Calculated properties

clean tungsten (110) surface, ordered monolayer of the phosphonic acid C12H27O3P (R-PO(OH)2 → RPO3* + H2, R = dodecyl), molecules packed at 4.04 per nm², 2 to a cell by r²SCAN+rVV10 on rev-vdW-DF2 geometries (remark: not checked against measurements) → energy of reaction per attached molecule starting from the unfunctionalised substrate and the gas (negative if downhill) -4.50 eV, Φ_bare 5.02 eV
bare Pt(111), ordered monolayer of the thiol C12H10S (R-SH → RS* + ½ H2, R = biphenyl-4-yl), 3.75 molecules per nm², 1 per cell by rev-vdW-DF2 (remark: not checked against measurements) → energy of reaction per attached molecule starting from the unfunctionalised substrate and the gas (negative if downhill) -2.12 eV, area-normalised energy of reaction between the uncoated substrate and the vapour (negative when exothermic) -8.0 eV/nm², Φ_bare 5.97 eV
clean cobalt (0001) surface, ordered monolayer of the carboxylic acid C3H6O2 (R-COOH → RCOO* + ½ H2, R = ethyl), molecules packed at 3.81 per nm², 1 to a cell by optB88-vdW on rev-vdW-DF2 geometries (remark: not checked against measurements) → energy of reaction per attached molecule starting from the unfunctionalised substrate and the gas (negative if downhill) -1.28 eV
bare monoclinic ZrO2(-111), ordered monolayer of the thiol C6H6S (R-SH → RS* + H*, R = phenyl, H* on a surface anion), 4.51 molecules per nm², 2 per cell by BEEF-vdW on rev-vdW-DF2 geometries (remark: not checked against measurements; protons moved, so the layer isn't quite the equation's product) → energy of reaction per attached molecule starting from the unfunctionalised substrate and the gas (negative if downhill) -0.78 eV
clean copper (111) surface, ordered monolayer of the phosphonic acid C11H25O3P (R-PO(OH)2 → RPO3H* + ½ H2, R = undecyl), molecules packed at 3.64 per nm², 1 to a cell by r²SCAN+rVV10 on rev-vdW-DF2 geometries (remark: not checked against measurements) → energy of reaction per attached molecule starting from the unfunctionalised substrate and the gas (negative if downhill) -2.50 eV, Φ_bare 4.95 eV
bare (101) surface of anatase TiO2, ordered monolayer of the thiol C2H6S (R-SH → RS* + H*, R = ethyl, H* on a surface anion), molecules packed at 2.58 per nm², 1 to a cell by r²SCAN+rVV10 on rev-vdW-DF2 geometries (remark: not checked against measurements; protons moved, so the layer isn't quite the equation's product) → energy of reaction per attached molecule starting from the unfunctionalised substrate and the gas (negative if downhill) -1.02 eV
clean ruthenium (0001) surface, ordered monolayer of the alkyne C8H6 (R-C≡CH → RCC* + ½ H2, R = phenyl), molecules packed at 4.54 per nm², 2 to a cell by optB88-vdW on rev-vdW-DF2 geometries (remark: not checked against measurements) → energy of reaction per attached molecule starting from the unfunctionalised substrate and the gas (negative if downhill) -2.67 eV
α-cristobalite SiO2(101) with 4.9 single silanols per nm², ordered monolayer of the silanetriol C4H12O3Si (O-H* + R-Si(OH)3 → O-Si(OH)2R* + H2O, R = butyl), 2.45 molecules per nm², 1 per cell by r²SCAN+rVV10 on rev-vdW-DF2 geometries (remark: not checked against measurements; the silanes aren't cross-linked) → energy of reaction per attached molecule starting from the unfunctionalised substrate and the gas (negative if downhill) -1.12 eV
clean alpha-Al2O3 (0001), ordered monolayer of the alcohol C10H5F17O (R-OH → RO* + H*, R = 1H,1H,2H,2H-perfluorodecyl, H* on a surface anion), molecules packed at 2.04 per nm², 2 to a cell by r²SCAN+rVV10 on rev-vdW-DF2 geometries (remark: not checked against measurements; a surface atom has sunk, which raises the work function, and another form may be as low) → energy of reaction per attached molecule starting from the unfunctionalised substrate and the gas (negative if downhill) -3.16 eV
Si(111), with one H on each top Si atom, ordered monolayer of the alkyne C20H38 (Si-H* + R-C≡CH → Si-CH=CHR*, R = octadecyl), 3.91 molecules per nm², 2 per cell by r²SCAN+rVV10 on rev-vdW-DF2 geometries (remark: not checked against measurements) → energy of reaction per attached molecule starting from the unfunctionalised substrate and the gas (negative if downhill) -3.61 eV
clean monoclinic WO3(001), ordered monolayer of the carboxylic acid C7H6O2 (R-COOH → RCOO* + H*, R = phenyl, H* on a surface anion), molecules packed at 1.84 per nm², 1 to a cell by r²SCAN+rVV10 on rev-vdW-DF2 geometries (remark: not checked against measurements; protons moved, so the layer isn't quite the equation's product) → energy of reaction per attached molecule starting from the unfunctionalised substrate and the gas (negative if downhill) -1.53 eV
bare GaN(10-10), ordered monolayer of the thiol C12H26S (R-SH → RS* + H*, R = dodecyl, H* on a surface anion), 3.04 molecules per nm², 1 per cell by r²SCAN+rVV10 on rev-vdW-DF2 geometries (remark: not checked against measurements) → energy of reaction per attached molecule starting from the unfunctionalised substrate and the gas (negative if downhill) -3.85 eV
pristine TiN(100), ordered monolayer of the carboxylic acid C13H10O2 (R-COOH → RCOO* + ½ H2, R = biphenyl-4-yl), molecules packed at 3.74 per nm², 1 to a cell by r²SCAN+rVV10 on rev-vdW-DF2 geometries (remark: not checked against measurements) → energy of reaction per attached molecule starting from the unfunctionalised substrate and the gas (negative if downhill) -3.14 eV, Φ_bare 2.79 eV
bare monoclinic HfO2(-111), ordered monolayer of the carboxylic acid C11H5F17O2 (R-COOH → RCOO* + H*, R = 1H,1H,2H,2H-perfluorodecyl, H* on a surface anion), 3.44 molecules per nm², 3 per cell by optB88-vdW on rev-vdW-DF2 geometries (remark: not checked against measurements) → energy of reaction per attached molecule starting from the unfunctionalised substrate and the gas (negative if downhill) -3.54 eV
clean silver (111) surface, ordered monolayer of the phosphonic acid C8H19O3P (R-PO(OH)2 → RPO3H* + ½ H2, R = octyl), molecules packed at 4.63 per nm², 1 to a cell by optB88-vdW on rev-vdW-DF2 geometries (remark: not checked against measurements) → energy of reaction per attached molecule starting from the unfunctionalised substrate and the gas (negative if downhill) -2.06 eV
bare Mo(110), ordered monolayer of the amine C12H27N (R-NH2 → RNH2*, R = dodecyl), 4.77 molecules per nm², 1 per cell by optB88-vdW on rev-vdW-DF2 geometries (remark: not checked against measurements) → energy of reaction per attached molecule starting from the unfunctionalised substrate and the gas (negative if downhill) -2.35 eV
bare Cu2O(111), ordered monolayer of the thiol C6H5F9S (R-SH → RS* + H*, R = 1H,1H,2H,2H-perfluorohexyl, H* on a surface anion), 1.61 molecules per nm², 1 per cell by optB88-vdW on rev-vdW-DF2 geometries (remark: not checked against measurements; a non-stoichiometric surface may be more stable; includes a rearrangement of the surface) → energy of reaction per attached molecule starting from the unfunctionalised substrate and the gas (negative if downhill) -2.77 eV
clean iridium (111) surface, ordered monolayer of the thiol C18H38S (R-SH → RS* + ½ H2, R = octadecyl), molecules packed at 5.24 per nm², 1 to a cell by BEEF-vdW on rev-vdW-DF2 geometries (remark: not checked against measurements; a thicker slab probably binds a little more strongly) → energy of reaction per attached molecule starting from the unfunctionalised substrate and the gas (negative if downhill) -2.49 eV
bare Au(111), ordered monolayer of the thiol C8H18S (R-SH → RS* + ½ H2, R = octyl), 4.58 molecules per nm², 1 per cell by BEEF-vdW on rev-vdW-DF2 geometries (remark: not checked against measurements; without the metal adatoms that real thiolates bind; without the herringbone reconstruction) → energy of reaction per attached molecule starting from the unfunctionalised substrate and the gas (negative if downhill) -0.60 eV
clean tantalum (110) surface, ordered monolayer of the thiol C12H26S (R-SH → RS* + ½ H2, R = dodecyl), molecules packed at 5.21 per nm², 2 to a cell by optB88-vdW on rev-vdW-DF2 geometries (remark: not checked against measurements) → energy of reaction per attached molecule starting from the unfunctionalised substrate and the gas (negative if downhill) -3.86 eV
β-Si3N4(0001) with 6.0 OH and 6.0 NH per nm², ordered monolayer of the silanetriol C11H26O3Si (O-H* + R-Si(OH)3 → O-Si(OH)2R* + H2O, R = undecyl), 4 molecules per nm², 2 per cell by r²SCAN+rVV10 on rev-vdW-DF2 geometries (remark: not checked against measurements; the silanes aren't cross-linked) → energy of reaction per attached molecule starting from the unfunctionalised substrate and the gas (negative if downhill) -1.18 eV